DFT results

compound & system & theory & remark & result \\
\hline
ferroelectric orthorhombic zirconia & Ar$_\text{i}$ center & DD-RSH-CAM & the carriers may be the host's own; a lower state may be missing; a further charge may be stable; this method missed its lab check & lowest stable charge -2 e \\
wurtzite Al0.67Sc0.33N with Ge on 12.5% of the cation sites and compensating vacancies on 4.17% of the cation sites & stress-free, one quasi-random Al24Sc16Ge6N48 cell & r2SCAN+rVV10 & - & mean Born effective charge of N (perpendicular to c) -2.74 e; mean Born effective charge of N (along c) -2.90 e \\